When TcBe₂ in Fd3̄m is calculated with DFT (PBE), the volume is 9.8 Å³ per atom.
When Sr₃TbHg₃Tl in R3̄m is calculated with r2SCAN meta-GGA, the volume is 29.8 Å³ per atom.
When Ba2SbO4 in C2/m is calculated with r2SCAN meta-GGA, the volume is 17.4 Å³ per atom.
When Zn5Al in P63/mmc is calculated with r2SCAN meta-GGA, the magnetic moment is 0.00 μB per atom.
We ran r2SCAN+rVV10 on actinium(III) oxide (Ac₂O₃) in P3̄m1 (remark: without LO-TO splitting) and found that its highest zone-center phonon is 424 cm⁻¹.
When NaRaCoH₆ in F4̄3m is calculated with r2SCAN meta-GGA, the volume is 13.0 Å³ per atom.
We ran DD-RSH-CAM with spin-orbit coupling on K₂Hg₃Se₄ in Ibam and found that its calculated band gap is 2.52 eV.
We ran rev-vdW-DF2 on lead tellurite (PbTeO₃) in P2₁/c and found that its formation energy is -1.19 eV per atom.
When rubidium tin bromide (RbSnBr₃) in Pmc2₁ is calculated with r2SCAN+rVV10, the magnetic moment is 0.00 μB per atom.
When AgRhC₂O₆ in R3̄ (temperature: 300) is calculated with Boltzmann equation in PET-MAD, on a structure that the potential relaxed and DFT didn't, the share of the lattice thermal conductivity that is tunnelling between modes at 300 K by the Boltzmann equation in a learned potential is 6 %, the share of the heat-carrying phonons' scattering that is by four-phonon collisions at 300 K by the Boltzmann equation in a learned potential is 15 % and the free path beyond which half of the heat is carried at 300 K by the Boltzmann equation in a learned potential is 12.5 nm.
When MoReRh₂ in P4/mmm is calculated with linear response in PBEsol, the electron-phonon coupling λ is 0.65.
When silver dicyanamide (AgC₂N₃) in Cmcm is calculated with r2SCAN+rVV10, the static dielectric constant is 7.3.
When TlC₂O₂ in C2/m is calculated with HSE06, on the structure from r2SCAN, the electronic permittivity in HSE06 is 4.00.
When Re₃AlSi₃B₂ in Amm2 is calculated with r2SCAN meta-GGA, the density is 10.97 g/cm³, the energy above competing phases is 376 meV/atom, the cohesive energy is 5.92 eV/atom and the states at Fermi level is 0.38 per eV per atom.
We ran DFT (PBEsol) on Sc₂Os₃Al in P6₃/mmc and found that its mean linear thermal expansion at 300 K in the full quasi-harmonic approximation by PBEsol is 8.6 10⁻⁶/K, its share of the other modes' expansion at 300 K that stiffening modes cancel, by PBEsol is 0.0 % and its mismatch with 8 × 10⁻⁶/K of the mean linear thermal expansion from 300 to 1000 K by PBEsol is 0.7 10⁻⁶/K.
When potassium disulfate (K₂S₂O₇) in C2/c is calculated with HSE06 hybrid DFT, the calculated least direct gap is 7.54 eV.